Computed values

With r2SCAN+rVV10, we obtain for the reaction Si2H6(g) → SiH3* + SiH3* (dissociative adsorption; SiH3 goes to the Si adatom and SiH3 to the Si rest atom) at an adatom and the nearest rest atom (bare Si and bare Si) on clean Si(111) 2×2 surface with Si adatoms (1.54 nm² slab cell) a Si-Si distance at the transition state (a bond that the reaction forms, shorter of two) of 2.86 Å, a Si-Si distance at the transition state (a bond that the reaction forms, longer of two) of 2.86 Å, a TS bond length of the Si–Si bond that is cleaved of 2.49 Å and a lower-bound estimate of the transition structure's imaginary frequency of 185 cm⁻¹.